Relaxed structures from a DFT study of the etch step (*N)2Si(OH)2 + H2O(g) → (*N)Si(OH)3 + *NH (H2O breaking the Si-N back bond, with a neighbouring group of the surface as the proton's relay; once the site has reacted with 1 H2O; the site also has a dative bond to *NH2) on β-Si3N4(0001) with 6.0 OH and 6.0 NH per nm²

They can include metastable forms, forms that only their symmetry keeps from distorting, and reference structures, such as a clean host or a free molecule. Many lattices were held, and may come from another functional. Learned potentials proposed many of the starting structures, and made any amorphous part.

A slab (40 H, 60 N, 11 O and 45 Si atoms), relaxed in r2SCAN+rVV10 with the first 60 atoms held:
156
Lattice="13.1581 0 0 -6.5791 11.3953 0 0 0 25" pbc="T T F"
H 10.907 0.976 6
H 6.859 1.361 6
H 1.971 1.461 6
H 4.328 4.775 6
H 0.28 5.159 6
H 8.55 5.26 6
H -2.251 8.573 6
H 6.859 8.958 6
H 1.971 9.058 6
H 4.546 1.866 6.36
H -0.657 2.727 6.36
H 9.269 3.005 6.359
H -2.033 5.664 6.36
H 5.922 6.525 6.36
H 2.689 6.803 6.359
H 4.546 9.463 6.36
H -0.657 10.323 6.36
H -3.89 10.602 6.359
N 8.772 0 7.197
Si 10.487 0.212 7.197
Si 7.731 1.379 7.197
Si 1.52 2.207 7.197
N -0.203 2.392 7.197
N 4.609 2.426 7.197
N 8.752 2.779 7.197
N 2.193 3.798 7.197
Si 3.908 4.011 7.197
Si 1.152 5.177 7.197
Si 8.099 6.006 7.197
N -1.97 6.225 7.197
N 6.376 6.191 7.197
N 2.173 6.577 7.197
N -4.386 7.597 7.197
Si -2.672 7.809 7.197
Si 7.731 8.975 7.197
Si 1.52 9.804 7.197
N -0.203 9.989 7.197
N 4.609 10.023 7.197
N -4.406 10.375 7.197
N 4.386 0 8.649
N 10.985 1.02 8.649
N 1.97 1.372 8.649
N 6.783 1.406 8.649
Si 5.059 1.591 8.649
Si -1.152 2.42 8.649
Si 9.251 3.586 8.649
N -2.193 3.799 8.649
N 4.406 4.818 8.649
N 0.203 5.205 8.649
N 8.549 5.171 8.649
Si -1.52 5.389 8.649
Si 5.427 6.218 8.649
Si 2.672 7.384 8.649
N 4.386 7.597 8.649
N -2.173 8.617 8.649
N 1.97 8.969 8.649
N 6.782 9.003 8.649
Si 5.059 9.188 8.649
Si -1.152 10.017 8.649
Si -3.908 11.183 8.649
Si 10.492 0.193 10.095
Si 7.748 1.393 10.093
Si 1.495 2.205 10.094
N -0.226 2.394 10.096
N 4.634 2.423 10.097
N 8.765 2.797 10.101
Si 3.913 4.001 10.111
Si 1.158 5.179 10.113
Si 8.087 6.008 10.098
N -1.937 6.221 10.103
N 6.356 6.185 10.098
N 2.179 6.583 10.094
N 8.77 7.596 10.112
Si -2.666 7.8 10.097
Si 7.741 8.987 10.1
Si 1.508 9.803 10.096
N -0.215 9.993 10.095
N 4.613 10.003 10.1
N -4.379 10.374 10.094
N 2.194 11.393 10.117
N 2.196 3.79 10.166
N 1.981 1.323 11.465
N 6.812 1.428 11.547
Si 5.096 1.589 11.544
Si -1.189 2.414 11.544
N 8.56 5.202 11.542
N -2.196 8.632 11.532
N 1.944 8.963 11.546
Si -3.878 11.178 11.548
N 10.985 0.987 11.552
Si 9.25 3.628 11.559
N -2.194 3.81 11.632
N 4.383 4.807 11.582
N 0.245 5.172 11.583
Si -1.486 5.393 11.571
Si 5.427 6.212 11.568
Si 2.665 7.389 11.553
N 4.382 7.595 11.649
N 6.807 9.058 11.558
Si 5.085 9.178 11.562
Si -1.154 9.999 11.555
N 4.416 0.003 11.667
H 2.142 1.964 12.237
N 4.569 2.451 12.94
N 6.468 6.247 12.898
N -1.994 6.295 12.913
N 2.194 6.481 12.944
Si 10.461 0.207 13.011
Si 7.745 1.365 13.007
N -0.251 2.487 12.961
N 8.764 2.74 12.958
Si 8.15 6.052 13.012
Si -2.674 7.836 13.007
Si 7.729 8.987 13.038
Si 1.538 9.803 13.008
N -0.16 10.006 12.963
N 4.566 10.031 12.971
N -4.386 10.394 13.009
Si 3.955 4.047 13.07
Si 1.139 5.122 13.075
N -4.369 7.646 13.143
N 2.186 11.388 13.14
H 0.274 1.671 13.239
N 2.262 3.834 13.534
H 4.236 1.802 13.644
H 2.962 6.447 13.614
H 4.099 9.404 13.629
H -3.585 10.209 13.619
H -0.474 10.715 13.625
H 9.504 2.717 13.658
H -0.747 2.892 13.743
H -1.791 5.843 13.798
H 5.998 6.429 13.778
H 1.865 0.437 14.035
H 1.83 8.017 14.236
H -1.273 8.963 14.242
H 5.999 9.59 14.212
O 6.766 1.347 14.324
H 6.097 2.048 14.268
H 8.347 4.291 14.279
O 4.595 4.939 14.299
O 8.59 5.226 14.347
O 0.09 5.304 14.313
O -2.204 8.696 14.317
O 2.055 8.96 14.311
O 10.882 1.007 14.385
O 6.77 9.014 14.352
H 11.828 1.045 14.554
O 1.65 1.182 14.66
Si 2.034 2.743 14.847
H 0.236 4.721 15.078
H 4.368 4.556 15.157
O 3.472 2.805 15.667
O 0.84 3.314 15.833
H 3.636 2.1 16.3
H 0.434 2.682 16.432

A slab (40 H, 60 N, 11 O and 45 Si atoms), relaxed in r2SCAN+rVV10 with the first 60 atoms held:
156
Lattice="13.1581 0 0 -6.5791 11.3953 0 0 0 25" pbc="T T F"
H 10.907 0.976 6
H 6.859 1.361 6
H 1.971 1.461 6
H 4.328 4.775 6
H 0.28 5.159 6
H 8.55 5.26 6
H -2.251 8.573 6
H 6.859 8.958 6
H 1.971 9.058 6
H 4.546 1.866 6.36
H -0.657 2.727 6.36
H 9.269 3.005 6.359
H -2.033 5.664 6.36
H 5.922 6.525 6.36
H 2.689 6.803 6.359
H 4.546 9.463 6.36
H -0.657 10.323 6.36
H -3.89 10.602 6.359
N 8.772 0 7.197
Si 10.487 0.212 7.197
Si 7.731 1.379 7.197
Si 1.52 2.207 7.197
N -0.203 2.392 7.197
N 4.609 2.426 7.197
N 8.752 2.779 7.197
N 2.193 3.798 7.197
Si 3.908 4.011 7.197
Si 1.152 5.177 7.197
Si 8.099 6.006 7.197
N -1.97 6.225 7.197
N 6.376 6.191 7.197
N 2.173 6.577 7.197
N -4.386 7.597 7.197
Si -2.672 7.809 7.197
Si 7.731 8.975 7.197
Si 1.52 9.804 7.197
N -0.203 9.989 7.197
N 4.609 10.023 7.197
N -4.406 10.375 7.197
N 4.386 0 8.649
N 10.985 1.02 8.649
N 1.97 1.372 8.649
N 6.783 1.406 8.649
Si 5.059 1.591 8.649
Si -1.152 2.42 8.649
Si 9.251 3.586 8.649
N -2.193 3.799 8.649
N 4.406 4.818 8.649
N 0.203 5.205 8.649
N 8.549 5.171 8.649
Si -1.52 5.389 8.649
Si 5.427 6.218 8.649
Si 2.672 7.384 8.649
N 4.386 7.597 8.649
N -2.173 8.617 8.649
N 1.97 8.969 8.649
N 6.782 9.003 8.649
Si 5.059 9.188 8.649
Si -1.152 10.017 8.649
Si -3.908 11.183 8.649
N 8.789 0.005 10.129
Si 10.509 0.201 10.111
Si 7.746 1.392 10.095
Si 1.512 2.205 10.088
N -0.214 2.405 10.108
N 4.629 2.42 10.092
N 8.773 2.791 10.101
N 2.193 3.79 10.137
Si 3.913 3.998 10.107
Si 1.16 5.179 10.105
Si 8.072 5.998 10.105
N -1.96 6.22 10.093
N 6.343 6.17 10.111
N 2.178 6.586 10.095
N 8.761 7.586 10.116
Si -2.678 7.803 10.092
Si 7.739 8.981 10.098
Si 1.513 9.808 10.098
N -0.211 9.992 10.095
N 4.62 10.007 10.104
N -4.384 10.367 10.087
N 1.977 1.314 11.456
N 6.809 1.43 11.542
Si -1.164 2.43 11.543
N -2.201 8.623 11.531
N 1.948 8.965 11.544
Si -3.878 11.166 11.543
N 11.042 0.99 11.59
Si 5.089 1.599 11.555
Si 9.243 3.614 11.565
N -2.192 3.81 11.626
N 4.346 4.794 11.579
N 0.224 5.187 11.565
N 8.518 5.175 11.557
Si -1.5 5.41 11.554
Si 5.394 6.176 11.58
Si 2.672 7.396 11.552
N 6.804 9.042 11.555
Si 5.085 9.175 11.564
Si -1.159 9.998 11.556
N 4.413 0.002 11.654
N 4.39 7.592 11.655
H 2.298 1.97 12.163
N 4.564 2.452 12.944
N -2.014 6.285 12.908
Si 10.459 0.194 13.038
Si 7.731 1.356 13.009
N 8.771 2.719 12.958
Si 1.158 5.167 13.039
Si 8.123 6.019 13.031
N 6.41 6.206 12.969
N 2.207 6.512 12.952
Si -2.699 7.823 13
Si 7.736 8.978 13.024
Si 1.531 9.799 13.009
N -0.168 9.994 12.966
N 4.56 10.018 12.979
N -4.355 10.332 12.977
Si 3.8 3.982 13.055
N 8.76 7.611 13.142
N 2.183 11.383 13.125
N -0.338 2.617 13.175
N 2.092 3.739 13.335
H -0.553 3.599 13.392
H 4.039 1.82 13.566
H 2.982 6.425 13.612
H 6.093 6.902 13.645
H 4.071 9.385 13.616
H -3.55 10.15 13.582
H -0.477 10.707 13.63
H -1.071 2.142 13.733
H 9.489 2.713 13.68
H -1.817 5.836 13.796
H 2.311 0.453 14.103
H 5.981 1.932 14.19
H 5.254 5.145 14.22
H 5.998 9.584 14.183
O 6.74 1.328 14.304
O 2.562 1.37 14.337
Si 1.235 2.371 14.289
H 8.331 4.27 14.334
O 4.328 4.869 14.331
O 0.087 5.298 14.281
H 1.858 8.025 14.253
O -2.239 8.68 14.314
H -1.308 8.954 14.255
O 2.066 8.972 14.313
O 6.749 8.976 14.324
O 10.906 1.022 14.372
O 8.594 5.2 14.358
H 11.815 0.827 14.748
O 0.233 1.009 14.909
H 0.389 4.766 15.053
H 0.718 0.383 15.455
O 0.998 3.304 15.658
H 0.507 2.831 16.337

A slab (40 H, 60 N, 11 O and 45 Si atoms), relaxed in r2SCAN+rVV10 with the first 60 atoms held:
156
Lattice="13.1581 0 0 -6.5791 11.3953 0 0 0 25" pbc="T T F"
H 10.907 0.976 6
H 6.859 1.361 6
H 1.971 1.461 6
H 4.328 4.775 6
H 0.28 5.159 6
H 8.55 5.26 6
H -2.251 8.573 6
H 6.859 8.958 6
H 1.971 9.058 6
H 4.546 1.866 6.36
H -0.657 2.727 6.36
H 9.268 3.005 6.359
H -2.033 5.664 6.36
H 5.922 6.525 6.36
H 2.69 6.803 6.359
H 4.546 9.463 6.36
H -0.657 10.323 6.36
H -3.89 10.602 6.359
N 8.772 0 7.197
Si 10.487 0.212 7.197
Si 7.731 1.378 7.197
Si 1.52 2.207 7.197
N -0.203 2.392 7.197
N 4.609 2.426 7.197
N 8.752 2.779 7.197
N 2.193 3.798 7.197
Si 3.908 4.011 7.197
Si 1.152 5.177 7.197
Si 8.099 6.006 7.197
N -1.97 6.225 7.197
N 6.376 6.19 7.197
N 2.173 6.577 7.197
N -4.386 7.597 7.197
Si -2.672 7.809 7.197
Si 7.731 8.975 7.197
Si 1.52 9.804 7.197
N -0.203 9.989 7.197
N 4.609 10.023 7.197
N -4.406 10.375 7.197
N 4.386 0 8.649
N 10.985 1.02 8.649
N 1.97 1.372 8.649
N 6.782 1.406 8.649
Si 5.059 1.591 8.649
Si -1.152 2.42 8.649
Si 9.251 3.586 8.649
N -2.193 3.798 8.649
N 4.406 4.818 8.649
N 0.203 5.205 8.649
N 8.549 5.171 8.649
Si -1.52 5.39 8.649
Si 5.427 6.218 8.649
Si 2.672 7.384 8.649
N 4.386 7.597 8.649
N -2.173 8.617 8.649
N 1.97 8.969 8.649
N 6.782 9.003 8.649
Si 5.059 9.188 8.649
Si -1.152 10.017 8.649
Si -3.908 11.183 8.649
N 8.791 0.005 10.14
Si 10.516 0.204 10.118
Si 7.743 1.385 10.099
Si 1.514 2.215 10.082
N -0.215 2.41 10.112
N 4.633 2.424 10.102
N 8.769 2.785 10.1
N 2.188 3.8 10.122
Si 3.906 4.004 10.104
Si 1.157 5.187 10.102
Si 8.072 5.999 10.101
N -1.962 6.215 10.089
N 6.344 6.166 10.109
N 2.175 6.592 10.093
N 8.769 7.582 10.117
Si -2.672 7.799 10.097
Si 7.742 8.977 10.096
Si 1.514 9.806 10.098
N -0.21 9.994 10.096
N 4.625 10.009 10.105
N -4.383 10.366 10.09
N 2.015 1.343 11.437
Si -1.502 5.404 11.546
N -2.167 8.596 11.545
N 1.952 8.965 11.545
N 6.803 8.987 11.542
N 11.055 0.99 11.6
N 6.812 1.416 11.566
Si 5.082 1.593 11.564
Si -1.145 2.434 11.565
Si 9.246 3.609 11.555
N -2.194 3.81 11.633
N 4.317 4.819 11.566
N 0.221 5.21 11.557
N 8.507 5.163 11.552
Si 5.386 6.178 11.57
Si 2.674 7.392 11.552
N 4.388 7.591 11.647
Si 5.096 9.163 11.554
Si -1.161 9.999 11.558
Si -3.891 11.176 11.553
N -2.167 11.393 11.644
H 2.236 1.993 12.183
N 4.609 2.494 12.949
N -2.053 6.253 12.933
N -4.411 10.318 12.92
Si 10.505 0.175 13.049
Si 7.773 1.338 12.992
N 8.795 2.712 12.965
Si 1.16 5.164 13.046
Si 8.1 6.013 13.016
N 6.394 6.195 12.972
N 2.21 6.518 12.954
Si -2.714 7.844 13.018
Si 7.738 8.97 13.017
Si 1.544 9.794 13.008
N -0.154 10 12.96
N 4.581 9.997 12.974
Si 3.795 4.01 13.053
N 8.752 7.59 13.146
N 2.22 11.373 13.141
N -0.315 2.625 13.182
N 2.102 3.746 13.317
H -0.509 3.602 13.445
H 9.563 2.655 13.632
H -2.502 5.632 13.608
H 2.98 6.437 13.62
H 6.089 6.912 13.633
H 4.099 9.364 13.614
H -0.506 10.675 13.637
H 5.233 2.314 13.737
H -1.028 2.143 13.753
H -4.052 10.732 13.777
H 3.422 1.68 13.905
H -0.628 5.953 14.017
H 8.417 4.226 14.234
H 5.28 5.158 14.182
H 6.021 9.575 14.205
O 2.612 1.34 14.344
O 6.745 1.351 14.289
Si 1.295 2.338 14.333
O 4.367 4.853 14.333
O 8.624 5.17 14.316
O 0.083 5.323 14.259
H 1.866 8.024 14.267
O -2.206 8.629 14.348
H -1.283 8.915 14.273
O 2.061 8.976 14.325
O 6.764 8.957 14.33
O 10.96 0.973 14.397
H 11.9 0.797 14.73
O 0.308 0.946 14.854
H 7.138 1.125 15.137
H 0.852 0.235 15.204
O 1.063 3.244 15.679
H 0.597 2.766 16.37

A slab (40 H, 60 N, 11 O and 45 Si atoms), relaxed in r2SCAN+rVV10 with the first 60 atoms held:
156
Lattice="13.1581 0 0 -6.5791 11.3953 0 0 0 25" pbc="T T F"
H 10.907 0.976 6
H 6.859 1.361 6
H 1.971 1.461 6
H 4.328 4.775 6
H 0.28 5.159 6
H 8.55 5.26 6
H -2.251 8.573 6
H 6.859 8.958 6
H 1.971 9.058 6
H 4.546 1.866 6.36
H -0.657 2.727 6.36
H 9.269 3.005 6.359
H -2.033 5.664 6.36
H 5.922 6.525 6.36
H 2.689 6.803 6.359
H 4.546 9.463 6.36
H -0.657 10.323 6.36
H -3.89 10.602 6.359
N 8.772 0 7.197
Si 10.487 0.212 7.197
Si 7.731 1.379 7.197
Si 1.52 2.207 7.197
N -0.203 2.392 7.197
N 4.609 2.426 7.197
N 8.752 2.779 7.197
N 2.193 3.798 7.197
Si 3.908 4.011 7.197
Si 1.152 5.177 7.197
Si 8.099 6.006 7.197
N -1.97 6.225 7.197
N 6.376 6.191 7.197
N 2.173 6.577 7.197
N -4.386 7.597 7.197
Si -2.672 7.809 7.197
Si 7.731 8.975 7.197
Si 1.52 9.804 7.197
N -0.203 9.989 7.197
N 4.609 10.023 7.197
N -4.406 10.375 7.197
N 4.386 0 8.649
N 10.985 1.02 8.649
N 1.97 1.372 8.649
N 6.783 1.406 8.649
Si 5.059 1.591 8.649
Si -1.152 2.42 8.649
Si 9.251 3.586 8.649
N -2.193 3.799 8.649
N 4.406 4.818 8.649
N 0.203 5.205 8.649
N 8.549 5.171 8.649
Si -1.52 5.389 8.649
Si 5.427 6.218 8.649
Si 2.672 7.384 8.649
N 4.386 7.597 8.649
N -2.173 8.617 8.649
N 1.97 8.969 8.649
N 6.782 9.003 8.649
Si 5.059 9.188 8.649
Si -1.152 10.017 8.649
Si -3.908 11.183 8.649
N 8.766 0.005 10.11
Si 10.485 0.199 10.093
Si 7.737 1.396 10.097
Si 1.5 2.211 10.096
N -0.225 2.402 10.1
N 4.627 2.42 10.091
N 8.766 2.795 10.101
Si 3.916 3.997 10.106
Si 1.161 5.19 10.115
Si 8.086 6.003 10.098
N -1.943 6.206 10.109
N 6.358 6.185 10.098
N 2.184 6.593 10.098
N -4.381 7.588 10.119
Si -2.659 7.791 10.1
Si 7.745 8.98 10.095
Si 1.502 9.814 10.091
N -0.221 9.99 10.098
N 4.615 10.011 10.095
N -4.382 10.37 10.093
N 2.195 3.802 10.169
N 10.976 0.993 11.541
N 2.008 1.337 11.457
N 6.79 1.44 11.544
Si 5.068 1.579 11.548
N 8.526 5.172 11.548
Si 2.678 7.429 11.54
N 1.945 8.985 11.54
N 6.807 9.019 11.545
Si -1.172 2.393 11.565
Si 9.25 3.601 11.567
N 4.397 4.81 11.569
N 0.249 5.21 11.597
Si -1.487 5.378 11.574
Si 5.413 6.222 11.555
N 4.396 7.616 11.644
N -2.157 8.586 11.551
Si 5.09 9.204 11.561
Si -1.156 9.992 11.567
Si -3.896 11.174 11.557
N -2.185 3.798 11.668
N -2.176 11.381 11.663
H 2.174 1.946 12.254
N 4.5 2.434 12.93
N 2.224 6.562 12.943
Si 10.451 0.231 13.019
Si 7.715 1.363 13.012
N -0.285 2.325 13.012
N 8.749 2.736 12.973
Si 8.127 6.026 13.008
N -2.023 6.243 12.972
N 6.422 6.245 12.956
Si -2.691 7.834 13.023
Si 7.738 8.975 13.017
Si 1.536 9.814 13.012
N -0.167 9.995 12.975
N 4.567 10.056 12.963
N -4.423 10.349 12.957
N 8.751 0.002 13.126
H 0.486 1.687 13.147
Si 3.932 4.045 13.054
Si 1.178 5.218 13.081
N -4.385 7.605 13.141
H 3.999 1.803 13.56
H 9.522 2.614 13.632
N 2.255 3.94 13.56
H -2.512 5.621 13.62
H 2.998 6.506 13.603
H 6.136 6.988 13.598
H 4.129 9.429 13.639
H -0.473 10.714 13.634
H -0.275 3.082 13.679
H -3.787 10.449 13.742
H 5.504 5.215 14.069
H -0.644 5.919 14.071
H 11.713 1.544 14.2
H 5.968 1.942 14.209
H 8.461 4.229 14.213
O 10.851 1.094 14.338
O 6.713 1.324 14.301
O 4.622 4.847 14.312
O 8.631 5.183 14.311
O 0.136 5.375 14.332
H 1.861 8.051 14.276
O -2.218 8.671 14.337
O 6.753 8.91 14.321
H -1.302 8.987 14.257
O 2.074 8.996 14.319
H 6.055 9.583 14.281
O 2.425 1.564 14.774
Si 2.051 3.139 15.105
H 2.301 0.944 15.501
O 0.535 3.082 15.682
H 0.145 3.948 15.853
H 3.786 4.263 15.893
O 3.023 3.771 16.234
